DFT results

We ran r2SCAN+rVV10 on BeCu$_{2}$GeSe$_{2}$S$_{2}$ (C2) and found that its formation energy from the elements is -0.54 eV atom⁻¹. We ran rMS-RPBEl on TiAg2 (P6/mmm) and found that its formation energy from the elements is 0.03 eV atom⁻¹. We ran LDA on Mo$_{2}$PdTe$_{3}$Se$_{3}$ (R3) (remark: doubtful: it includes the strain energy of another functional's geometry) and found that its formation energy from the elements is -0.12 eV atom⁻¹. When HfZrPtS$_{6}$ (P3m1) is calculated with rVV10, the C$_{13}$ is 15.31 GPa, the C$_{33}$ is 41.73 GPa, the C$_{44}$ is 12.97 GPa and the Voigt-Reuss-Hill Poisson ratio ν$_{VRH}$ is 0.236. We ran HSE12+SOC on AgCuSb (F-43m) and found that its density of states N(E) averaged over approximately E$_{F}$ ± 0.2 eV is 0.290 states/eV per atom and its mean magnitude of the group velocity on the Fermi surface is 11.29 10⁵ m/s. When Mg2CdO3 (P4/nmm) is calculated with PBEsol, the formation energy from the elements is -2.16 eV atom⁻¹. We ran PBEsol on TiTaP (Pmmn) and found that its bulk modulus K is 185 GPa. When CuAuSn (I4/mmm) is calculated with MACE-MPA-0 (machine-learned potential) (remark: without LO-TO splitting), the highest phonon wavenumber at q = 0 (without LO–TO splitting) is 159 cm^-1. We ran r²SCAN on GaAlNP (P-4m2) and found that its lattice constant a is 3.507 Å, its lattice parameter c is 9.838 Å, its ρ is 3.889 g/cm³ and its mean NN distance is 2.076 Å. When Y$_{3}$HfO (Pm-3m) is calculated with OFR2, the formation energy from the elements is -1.08 eV atom⁻¹. When ordered In$_{0.25}$Ga$_{0.5}$Al$_{0.25}$As (Pmm2) (ε$_{biax}$ = +0.8% in the (001) plane) is calculated with r2SCANh, the theoretical min. direct gap is 1.320 eV. When ordered Na$_{1.25}$Li$_{0.75}$O (P-43m) is calculated with PBEsol, the electron band mass is 0.40 mₑ. When ordered Mg$_{0.75}$Zn$_{0.25}$Se$_{0.75}$Te$_{0.25}$ (Cm) is calculated with r²SCAN, the maximum zone-centre vibrational frequency of the computational cell is 313.6 cm^-1 and the enthalpy of mixing ΔH$_{mix}$ from the Cm end members Zn$_{4}$Se$_{3}$Te and Mg$_{4}$Se$_{3}$Te is 9.815 meV per atom. When YAgSe$_{2}$ (C2/m) (ε$_{biax}$ = -0.5% in the (010) plane) is calculated with LAK, the theoretical band-gap energy is 2.27 eV. We ran PET-OMat-S (machine-learned potential) on Fe4Al3 (I4/mmm) and found that its C$_{44}$ is 112.2 GPa, its Voigt-Reuss-Hill Poisson ratio ν$_{VRH}$ is 0.273, its speed of sound (longitudinal, polycrystalline) is 5.931 km s⁻¹, its transverse acoustic velocity v$_{T}$ in polycrystalline form is 3.314 km s⁻¹ and its Debye temperature derived from elastic moduli is 473.0 K. When MgCdPd$_{3}$Si (R3m) is calculated with MACE-MPA-0 (machine-learned potential), the polycrystalline shear modulus in the Voigt-Reuss-Hill approximation is 46.24 GPa, the Young's modulus (Voigt–Reuss–Hill average) is 122.5 GPa, the C$_{11}$ is 179.8 GPa, the C$_{12}$ is 77.33 GPa, the C$_{13}$ is 78.80 GPa and the C$_{33}$ is 222.0 GPa.